Calculated properties

crystal  case  method  remark  result
HfO2 in the tetragonal P42/nmc phase  film constrained in plane to the (101) net of the polar phase, biaxially strained by -2%, in its own energetically favored orientation  r2SCAN  the same calculation in r2SCAN+rVV10 missed its lab check  orientationally averaged static dielectric constant, clamped cell 57.2; static permittivity normal to the film at fixed strain, with its fourfold axis at about 45° to the film's normal 61.0; lowest eigenvalue of the clamped static dielectric tensor 16.2; intermediate principal component of the static permittivity tensor (clamped) 62.6; largest principal static dielectric constant at fixed strain 92.8
polar orthorhombic (Pca21) HfO2 with Ti on 12.5% of the cation sites  (001) growth plane, 0% biaxial strain, disorder represented by a single quasi-random Hf28Ti4O64 supercell  r2SCAN  not checked against measurements  orientationally averaged static dielectric constant, clamped cell 27.1; ε⊥ (static, normal to the film plane, fixed strain) 29.2; average high-frequency dielectric constant ε∞ 4.97; static k value along the long a-axis at fixed strain 22.3; κ along b (static, fixed strain) 29.7; static dielectric constant along the polar c axis at fixed strain 29.2
tetragonal (P42/nmc) ZrO2 with Si on 6.25% of the cation sites and Ti on 6.25% of the cation sites  stress-free, one quasi-random Zr28Si2Ti2O64 cell  PBEsol  the same calculation in r2SCAN+rVV10 missed its lab check; the tetragonal cell is distorted, and is tetragonal only on average; the cell is held, and may deform if free  orientationally averaged static dielectric constant, clamped cell 50.5; lowest eigenvalue of the clamped static dielectric tensor 20.8; intermediate principal component of the static permittivity tensor (clamped) 52.5; largest principal static dielectric constant at fixed strain 78.2
CaZrO3 perovskite  (001)-oriented film under +1% biaxial strain, space group P21/m, pseudocubic axes with a ≤ b, single domain, 0 K, constant strain  LDA  not checked against measurements  directionally averaged static relative permittivity εr 43.5; static k value in the film thickness direction 27.1; zero-frequency relative permittivity along a 33.5; static permittivity in the b direction 69.9; static dielectric constant along c 27.1
perovskite CaTiO3 with 1 Hf for Ti in 8 formula units  stress-free, space group P1, pseudocubic axes a ≤ b ≤ c, single domain at 0 K and fixed strain  PBEsol  the same calculation in r2SCAN+rVV10 missed its lab check; functionals disagree on how polar it is; the cell is polar, so this may be a frozen ferroelectric's response; r2SCAN+rVV10 overestimates undoped CaTiO3's permittivity  directionally averaged static relative permittivity εr 137; zero-frequency relative permittivity along a 156; static permittivity in the b direction 132; static dielectric constant along c 122
P21/c-phase Hf0.5Zr0.5O2 with an uncompensated oxygen-vacancy concentration of 3.12% of oxygen sites  film constrained in plane to the (001) net of the polar phase, biaxially strained by 0%, own lowest-energy orientation, alloy modeled by one Hf16Zr16O62 SQS  LDA  not checked against measurements  orientationally averaged static dielectric constant, clamped cell 18.9; out-of-plane static permittivity at fixed strain, long axis along the film normal and twofold axis in plane 15.6; average high-frequency dielectric constant ε∞ 5.72; lowest eigenvalue of the clamped static dielectric tensor 15.5; intermediate principal component of the static permittivity tensor (clamped) 19.7; largest principal static dielectric constant at fixed strain 21.5
HfO2:Ca,Mo (6.25 and 6.25 cat%, respectively) in the monoclinic P21/c phase  zero external stress, random alloy modelled by one Hf28Ca2Mo2O64 SQS  r2SCAN+rVV10  -  orientationally averaged static dielectric constant, clamped cell 19.2; lowest eigenvalue of the clamped static dielectric tensor 15.5; intermediate principal component of the static permittivity tensor (clamped) 20.5; largest principal static dielectric constant at fixed strain 21.6
beryllium-doped HfO2, monoclinic P21/c polymorph, 6.25% cation-site substitution, 3.12% of O sites vacant as compensation  zero external stress, random alloy modelled by one Hf30Be2O62 SQS  LDA  -  orientationally averaged static dielectric constant, clamped cell 16.1; lowest eigenvalue of the clamped static dielectric tensor 13.8; intermediate principal component of the static permittivity tensor (clamped) 16.6; largest principal static dielectric constant at fixed strain 17.9
polar orthorhombic (Pca21) HfO2 with Si on 6.25% of the cation sites  (001) film at 0% biaxial strain, one quasi-random Hf30Si2O64 cell  r2SCAN+rVV10  not checked against measurements  orientationally averaged static dielectric constant, clamped cell 23.4; ε⊥ (static, normal to the film plane, fixed strain) 25.9; average high-frequency dielectric constant ε∞ 4.64; static k value along the long a-axis at fixed strain 18.4; κ along b (static, fixed strain) 26.0; static dielectric constant along the polar c axis at fixed strain 25.9
tetragonal ZrO2 in P42/nmc with Al at 12.5% and Ti at 6.25% of the cation sites and O vacancies at 3.12% of the O sites for charge neutrality  zero external stress, random alloy modelled by one Zr26Al4Ti2O62 SQS  HSE06  the same calculation in r2SCAN+rVV10 missed its lab check; the tetragonal cell is distorted, and is tetragonal only on average  orientationally averaged static dielectric constant, clamped cell 28.5; lowest eigenvalue of the clamped static dielectric tensor 18.5; intermediate principal component of the static permittivity tensor (clamped) 30.8; largest principal static dielectric constant at fixed strain 36.3
Hf0.5Zr0.5O2:Ge,Ti (6.25 and 6.25 cat%, respectively) in the monoclinic P21/c phase  zero external stress, random alloy modelled by one Hf14Zr14Ge2Ti2O64 SQS  r2SCAN  -  orientationally averaged static dielectric constant, clamped cell 21.1; lowest eigenvalue of the clamped static dielectric tensor 16.9; intermediate principal component of the static permittivity tensor (clamped) 21.8; largest principal static dielectric constant at fixed strain 24.5
P42/nmc tetragonal ZrO2, Ca on 6.25% of cation sites, compensating O vacancies on 3.12% of O sites  zero external stress, random alloy modelled by one Zr30Ca2O62 SQS  r2SCAN+rVV10  this method missed its lab check; the cell is held, and may deform if free; functionals disagree widely  orientationally averaged static dielectric constant, clamped cell 43.2; lowest eigenvalue of the clamped static dielectric tensor 24.1; intermediate principal component of the static permittivity tensor (clamped) 47.8; largest principal static dielectric constant at fixed strain 57.5
MgO in the rock-salt structure with Be occupying 2 of the 16 Mg sites in the cell  one quasi-random cell, (001) film clamped to the lattice of TiN, space group P1, pseudocubic axes a ≤ b, single domain at 0 K and fixed strain  r2SCAN+rVV10 with PBEsol's Born charges and ε∞  this method missed its lab check; r2SCAN+rVV10 misses the rise in permittivity seen in real (Be,Mg)O films  directionally averaged static relative permittivity εr 10.1; static k value in the film thickness direction 8.64; zero-frequency relative permittivity along a 10.5; static permittivity in the b direction 11.3; static dielectric constant along c 8.65
monoclinic (P21/c) ZrO2 with S on 6.25% of the anion sites  variable-cell relaxation to zero stress, Zr32O60S4 supercell  LDA  -  orientationally averaged static dielectric constant, clamped cell 21.8; lowest eigenvalue of the clamped static dielectric tensor 18.1; intermediate principal component of the static permittivity tensor (clamped) 22.3; largest principal static dielectric constant at fixed strain 24.9
monoclinic (P21/c) HfO2 with La on 6.25% of the cation sites and compensating vacancies on 1.56% of the O sites  clamped to the polar phase's (111) plane at +1% biaxial strain, in its own lowest orientation, one quasi-random Hf30La2O63 cell  PBEsol  not checked against measurements  orientationally averaged static dielectric constant, clamped cell 19.9; clamped out-of-plane static dielectric constant, long axis tilted ~55° and 2-fold axis ~55° from the film normal, the normal lying within the obtuse angle 21.1; average high-frequency dielectric constant ε∞ 5.12; lowest eigenvalue of the clamped static dielectric tensor 17.2; intermediate principal component of the static permittivity tensor (clamped) 20.7; largest principal static dielectric constant at fixed strain 21.8
La- and F-doped o-HfO2 (Pca2₁), La on 6.25% of cation sites and F on 3.12% of anion sites  zero external stress, random alloy modelled by one Hf30La2O62F2 SQS  r2SCAN  -  orientationally averaged static dielectric constant, clamped cell 22.5; static k value along the long a-axis at fixed strain 19.5; κ along b (static, fixed strain) 24.4; static dielectric constant along the polar c axis at fixed strain 23.5
gallium-doped HfO2, monoclinic P21/c polymorph, 18.8% cation-site substitution, 4.69% of O sites vacant as compensation  zero external stress, random alloy modelled by one Hf26Ga6O61 SQS  r2SCAN  -  orientationally averaged static dielectric constant, clamped cell 16.9; lowest eigenvalue of the clamped static dielectric tensor 15.1; intermediate principal component of the static permittivity tensor (clamped) 17.3; largest principal static dielectric constant at fixed strain 18.2
polar orthorhombic (space group No. 29) ZrO2 co-substituted with Y (6.25% of cation sites) and Ce (3.12% of cation sites) plus compensating O-site vacancies (1.56% of O sites)  zero external stress, random alloy modelled by one Zr29Y2CeO63 SQS  PBEsol  -  orientationally averaged static dielectric constant, clamped cell 27.5; static k value along the long a-axis at fixed strain 23.2; κ along b (static, fixed strain) 28.9; static dielectric constant along the polar c axis at fixed strain 30.4
HfO2:Si,Ce (6.25 and 6.25 cat%, respectively) in the monoclinic P21/c phase  zero external stress, random alloy modelled by one Hf28Si2Ce2O64 SQS  LDA  -  orientationally averaged static dielectric constant, clamped cell 18.5; lowest eigenvalue of the clamped static dielectric tensor 16.2; intermediate principal component of the static permittivity tensor (clamped) 18.5; largest principal static dielectric constant at fixed strain 20.7
P42/nmc tetragonal ZrO2, Mg on 3.12% of cation sites, compensating O vacancies on 1.56% of O sites  film constrained in plane to the (001) net of the polar phase, biaxially strained by 0%, own lowest-energy orientation, alloy modeled by one Zr31MgO63 SQS  LDA  the same calculation in r2SCAN+rVV10 missed its lab check  orientationally averaged static dielectric constant, clamped cell 44.8; strain-clamped static relative permittivity normal to the film, fourfold axis perpendicular to the film normal 57.2; lowest eigenvalue of the clamped static dielectric tensor 20.3; intermediate principal component of the static permittivity tensor (clamped) 54.6; largest principal static dielectric constant at fixed strain 59.6
P42/nmc tetragonal HfO2, Mg on 3.12% of cation sites, compensating O vacancies on 1.56% of O sites  film constrained in plane to the (111) net of the polar phase, biaxially strained by 0%, own lowest-energy orientation, alloy modeled by one Hf31MgO63 SQS  r2SCAN+rVV10  this method missed its lab check; the tetragonal cell is distorted, and is tetragonal only on average  orientationally averaged static dielectric constant, clamped cell 29.3; static permittivity normal to the film at fixed strain, with its fourfold axis at about 55° to the film's normal 31.1; lowest eigenvalue of the clamped static dielectric tensor 20.7; intermediate principal component of the static permittivity tensor (clamped) 30.6; largest principal static dielectric constant at fixed strain 36.6
polar orthorhombic (Pca21) Hf0.5Zr0.5O2 with Sr on 3.12% of the cation sites and compensating vacancies on 1.56% of the O sites  (111) film at +1% biaxial strain, one quasi-random Zr16Hf15SrO63 cell  r2SCAN  not checked against measurements  orientationally averaged static dielectric constant, clamped cell 25.0; ε⊥ (static, normal to the film plane, fixed strain) 24.4; average high-frequency dielectric constant ε∞ 4.81; static k value along the long a-axis at fixed strain 21.5; κ along b (static, fixed strain) 26.7; static dielectric constant along the polar c axis at fixed strain 26.9
tetragonal Hf0.5Zr0.5O2 in P42/nmc with Al at 6.25% and Gd at 6.25% of the cation sites and O vacancies at 3.12% of the O sites for charge neutrality  zero external stress, random alloy modelled by one Hf14Zr14Al2Gd2O62 SQS  r2SCAN+rVV10  this method missed its lab check; the tetragonal cell is distorted, and is tetragonal only on average  orientationally averaged static dielectric constant, clamped cell 26.9; lowest eigenvalue of the clamped static dielectric tensor 23.8; intermediate principal component of the static permittivity tensor (clamped) 26.4; largest principal static dielectric constant at fixed strain 30.6
N-doped tetragonal (P42/nmc) ZrO2 with N on 3.12% of anion sites and charge-compensating O vacancies on 1.56% of O sites  sharing the in-plane lattice of the polar phase's (111) film at +2% biaxial strain, in the orientation where its own energy is lowest, Zr32O61N2 computational cell  LDA  the same calculation in r2SCAN+rVV10 missed its lab check; the tetragonal cell is distorted, and is tetragonal only on average; functionals disagree widely  orientationally averaged static dielectric constant, clamped cell 36.1; static permittivity normal to the film at fixed strain, with its fourfold axis at about 55° to the film's normal 27.7; lowest eigenvalue of the clamped static dielectric tensor 21.7; intermediate principal component of the static permittivity tensor (clamped) 34.4; largest principal static dielectric constant at fixed strain 52.3
rutile TiO2 with 1 Ti replaced by Pb and 1 oxygen vacancy in a supercell of 8 formula units  stress-free monoclinic cell (Cm), most stable ordering examined, axes of the rutile prototype with a ≤ b, constant-strain values for one domain at 0 K  LDA  the same calculation in r2SCAN+rVV10 missed its lab check; the rutile cell is partly reconstructed; the cell is polar, so this may be a frozen ferroelectric's response; undoped rutile TiO2 comes out much too soft  directionally averaged static relative permittivity εr 54.7; zero-frequency relative permittivity along a 51.6; static permittivity in the b direction 51.6; static dielectric constant along c 60.8
Gd- and F-doped o-ZrO2 (Pca2₁), Gd on 3.12% of cation sites and F on 1.56% of anion sites  zero external stress, random alloy modelled by one Zr31GdO63F SQS  HSE06  -  orientationally averaged static dielectric constant, clamped cell 24.7; static k value along the long a-axis at fixed strain 20.9; κ along b (static, fixed strain) 26.6; static dielectric constant along the polar c axis at fixed strain 26.6
SrTiO3 (perovskite, 4 f.u. cell, 1 Zr in place of Ti)  (001) film biaxially strained by -2%, space group P4, axes apc ≤ bpc, single-domain state at 0 K, mechanically clamped  LDA  the same calculation in r2SCAN+rVV10 missed its lab check; for one orientation of the dopants; the cell is polar, so this may be a frozen ferroelectric's response; omits the quantum motion that keeps real SrTiO3 non-polar  directionally averaged static relative permittivity εr 75.4; static k value in the film thickness direction 41.7; zero-frequency relative permittivity along a 92.2; static permittivity in the b direction 92.2; static dielectric constant along c 41.7
(La + Cl)-doped rutile TiO2 (8-f.u. cell, 1 Ti replaced with La, 1 O replaced with Cl)  T = 0 K, single domain, strain fixed at the zero-stress geometry, most favorable configuration found, SG Imm2, ideal rutile cell axes, a ≤ b  LDA  the same calculation in r2SCAN+rVV10 missed its lab check; a very soft mode makes the permittivity uncertain along one axis; the cell is polar, so this may be a frozen ferroelectric's response; undoped rutile TiO2 comes out much too soft  directionally averaged static relative permittivity εr 48.2; zero-frequency relative permittivity along a 53.7; static permittivity in the b direction 53.7; static dielectric constant along c 37.3
potassium-doped ZrO2, monoclinic P21/c polymorph, 6.25% cation-site substitution, 4.69% of O sites vacant as compensation  zero external stress, random alloy modelled by one Zr30K2O61 SQS  r2SCAN  -  orientationally averaged static dielectric constant, clamped cell 19.8; lowest eigenvalue of the clamped static dielectric tensor 16.5; intermediate principal component of the static permittivity tensor (clamped) 21.2; largest principal static dielectric constant at fixed strain 21.6
TiO2 with a rutile-type crystal structure  (101) film strained 25% of the way to the lattice of WO2, space group P1, the ideal rutile cell's axes, single domain at 0 K and fixed strain  PBEsol  the same calculation in r2SCAN+rVV10 missed its lab check; its symmetry isn't settled; undoped rutile TiO2 comes out much too soft  directionally averaged static relative permittivity εr 331; static k value in the film thickness direction 407; zero-frequency relative permittivity along a 185; static permittivity in the b direction 204; static dielectric constant along c 600
gadolinium-doped Hf0.5Zr0.5O2, monoclinic P21/c polymorph, 6.25% cation-site substitution, 1.56% of O sites vacant as compensation  film constrained in plane to the (111) net of the polar phase, biaxially strained by +2%, own lowest-energy orientation, alloy modeled by one Hf15Zr15Gd2O63 SQS  r2SCAN  not checked against measurements  orientationally averaged static dielectric constant, clamped cell 19.7; clamped out-of-plane static dielectric constant, long axis tilted ~55° and 2-fold axis ~55° from the film normal, the normal lying within the obtuse angle 20.3; average high-frequency dielectric constant ε∞ 4.77; lowest eigenvalue of the clamped static dielectric tensor 16.7; intermediate principal component of the static permittivity tensor (clamped) 21.0; largest principal static dielectric constant at fixed strain 21.5
CaTiO3 (perovskite, 8 f.u. cell, 3 Sn in place of Ti)  single SQS realization, relaxed to zero stress then held at constant strain, P1 symmetry, a ≤ b ≤ c in the pseudocubic frame, monodomain state at 0 K  LDA  the same calculation in r2SCAN+rVV10 missed its lab check; the cell is polar, so this may be a frozen ferroelectric's response; r2SCAN+rVV10 overestimates undoped CaTiO3's permittivity  directionally averaged static relative permittivity εr 86.6; zero-frequency relative permittivity along a 105; static permittivity in the b direction 107; static dielectric constant along c 47.3